{"formula": "fluorite-type AuAl2", "case": "under biaxial strain of -1% in the (111) plane", "xc": "MACE-MPA-0 (machine-learned potential)", "energy relative to the unstrained cell [meV/atom]": 2.389, "mean in-plane stress, positive in tension [GPa]": -2.079}
{"formula": "NbSn2SSe5", "sg": "P3m1", "xc": "SCAN+rVV10", "remark": "doubtful: it includes the strain energy of another functional's geometry", "formation energy [eV/atom]": -0.52}